According to r²SCAN+D3(BJ), monoclinic Bi$_5$SbS$_4$Te$_5$ in Cm has a mean spacing of neighbouring layers of 10.08 angstrom.
According to r²SCAN+D3(BJ), monoclinic PtTa$_2$Se$_6$ in C2/m has a mean spacing of neighbouring layers of 6.199 angstrom.
According to r²SCAN+D3(BJ), NbWTe4 in Cm has a mean spacing of neighbouring layers of 6.880 angstrom.
At the r²SCAN+rVV10 level, monoclinic TaMn$_2$S$_6$ in C2/m shows a mean spacing of neighbouring layers of 5.755 angstrom.
At the HSE06+D3 level, monoclinic MgAu$_2$F$_8$ in C2/m shows a mean spacing of neighbouring layers of 5.362 angstrom.
At the HSE06+D3 level, a nanosheet of tetragonal H$_4$NI in P4/nmm (N = 2 layers) shows a mean spacing of neighbouring layers of 4.528 angstrom.
At the r²SCAN+rVV10 level, monoclinic GeSb$_2$SeTe$_3$ in Pm shows a mean spacing of neighbouring layers of 13.84 angstrom.
At the HSE06+D3 level, monoclinic ordered MoSSe$_{0.5}$Te$_{0.5}$ in C2/m shows a mean spacing of neighbouring layers of 6.687 angstrom.
At the r²SCAN+D3(BJ) level, monoclinic PtV$_2$S$_6$ in C2/m shows a mean spacing of neighbouring layers of 5.731 angstrom.
According to r²SCAN+D3(BJ), ZrMoSe4 in Cm has a mean spacing of neighbouring layers of 6.422 angstrom.
At the r²SCAN+D3(BJ) level, monoclinic NbW$_2$MoS$_8$ in Pm shows a mean spacing of neighbouring layers of 6.048 angstrom.
At the r²SCAN+D3(BJ) level, monoclinic ordered In$_{0.75}$Ga$_{0.25}$Se$_{0.75}$S$_{0.25}$ in Pm shows a mean spacing of neighbouring layers of 8.308 angstrom.
According to r²SCAN+D3(BJ), monoclinic VPt$_2$SSe$_5$ in Cm has a mean spacing of neighbouring layers of 5.667 angstrom.
At the HSE06+D3 level, monoclinic TaMoReS$_6$ in Cm shows a mean spacing of neighbouring layers of 6.289 angstrom.
According to HSE06+D3, HfZrS4 in C2/c has a mean spacing of neighbouring layers of 6.018 angstrom.
At the r²SCAN+rVV10 level, monoclinic OsTlOCl$_4$ in C2/m shows a mean spacing of neighbouring layers of 5.603 angstrom.
At the r²SCAN+D3(BJ) level, monoclinic CuB2C8N8 in C2/m, No. 12 shows a mean spacing of neighbouring layers of 5.900 angstrom.
According to r²SCAN+rVV10, monoclinic PbSnS$_2$ in P2$_1$/c has a mean spacing of neighbouring layers of 5.736 angstrom.
According to HSE06+D3, Hf2S3Te in C2/m has a mean spacing of neighbouring layers of 6.301 angstrom.
According to r²SCAN+D3(BJ), SnTiNb2S8 in Cm has a mean spacing of neighbouring layers of 5.790 angstrom.
At the r²SCAN+rVV10 level, CrPS3Te in C2/m shows a mean spacing of neighbouring layers of 6.240 angstrom.
According to r²SCAN+rVV10, CaMnCl6 in C2 has a mean spacing of neighbouring layers of 5.654 angstrom.
According to r²SCAN+D3(BJ), Nb2Sn3S7Se3 in Cm has a mean spacing of neighbouring layers of 5.996 angstrom.
According to r²SCAN+D3(BJ), monoclinic ordered MoSe$_{0.5}$Te$_{1.5}$ in Pm has a mean spacing of neighbouring layers of 6.959 angstrom.
At the r²SCAN+rVV10 level, monoclinic NbW$_2$S$_3$Te$_3$ in Cm shows a mean spacing of neighbouring layers of 6.794 angstrom.
At the rVV10 level, monoclinic MnV$_2$S$_6$ in C2/m shows a mean spacing of neighbouring layers of 5.933 angstrom.
At the r²SCAN+D3(BJ) level, monoclinic Hf$_2$ZrTaS$_8$ in C2/m shows a mean spacing of neighbouring layers of 5.874 angstrom.